| crystal | case | functional | mixing energy relative to isostructural HfSnSe2Te2 and HfSnS2Te2 sheets [meV/atom] |
|---|---|---|---|
| Hf2SSe3Sn2Te4 | free-standing 2D crystal | PET-OMat-S (machine-learned potential) | -0.951 |